Simulation summary

We ran DFT-LDA on the (11-20) surface of CdHgTe2 (space group P3m1) (6.8 Å film) and found that its surface energy is 0.3 J/m². When the (001) facet of CrB-type SrSi (6.1 Å slab) is calculated with DFT (PBEsol) (remark: doubtful: it includes the strain energy of another functional's geometry), the surface energy is 0.8 J/m². We ran DFT (PBE) on the (11-20) facet of Au1 In1 Sn1 (space group P3m1) (9.4 Å slab) and found that its surface energy is 0.5 J/m². When the (100) facet of loellingite FeAs2 (5.2 Å slab) is calculated with DFT-LDA (remark: doubtful: it includes the strain energy of another functional's geometry), the surface energy is 1.4 J/m². We ran r2SCAN meta-GGA on the (010) facet of Ba1 Ge4 Rh4 Sr1 (space group C2/m) (8.4 Å slab) (remark: doubtful: it includes the strain energy of another functional's geometry) and found that its surface energy is 1.2 J/m². We ran PBEsol+D3(BJ) on the (100) surface of Cu3Al (space group Pmmn) (6.4 Å film) (remark: doubtful: it includes the strain energy of another functional's geometry) and found that its surface energy is 2.3 J/m². When the (100) facet of Ni2 P2 Th1 (space group P4/nmm) (10.2 Å slab) is calculated with DFT (PBEsol), the surface energy is 1.4 J/m². When the (001) facet of Ni1 Pd1 Si2 (space group P21/m) (11.8 Å slab) is calculated with MACE-MPA-0 (machine-learned potential), the surface energy is 1.6 J/m². We ran r2SCAN meta-GGA on the (11-20) facet of C2 V1 W1 Zr1 (space group R3m) (7.7 Å slab) (remark: doubtful: it includes the strain energy of another functional's geometry) and found that its surface energy is 2.9 J/m². When the (110) facet of rock-salt PbTe (13.7 Å slab) is calculated with PET-OMat-S (machine-learned potential), the surface energy is 0.2 J/m². When the (001) surface of AgP2 (space group P21/c) (7.2 Å film) is calculated with PBE+D3 (remark: doubtful: it includes the strain energy of another functional's geometry), the surface energy is 1.2 J/m². We ran DFT (PBE) on the (11-20) facet of Hg1 S1 Se1 Zn1 (space group R3m) (4.1 Å slab) (remark: doubtful: it includes the strain energy of another functional's geometry) and found that its surface energy is 0.2 J/m².